Calculated properties

## zinc-blende GaAs in F-43m, neutral Ga vacancy, 32-atom cell, As-rich
PET-OMat-S (machine-learned potential) results
E_form: 2.29 eV

## Th in Fm-3m
DFT (r2SCAN) results
D(E) averaged from about 0.4 eV below to about 0.4 eV above EF: 1.306 states/eV per atom
elastic tensor component C11: 88.24 GPa
elastic tensor component C12: 38.80 GPa
experimental value: C11 = 75.3 GPa (cubic, single crystal, 300 K), C12 = 48.9 GPa (single crystal, 298 K, adiabatic)

## CdPd5Au3In3Sn3 in P3, middle impurity pair
DFT (r2SCAN) results
D(E) averaged from about 0.4 eV below to about 0.4 eV above EF: 0.318 states/eV per atom

## TaMoCo6 in P4/mmm, Nb-on-Mo substitution, 1/4 substitution
PET-OMat-S (machine-learned potential) results
ΔE_sub: -0.53 eV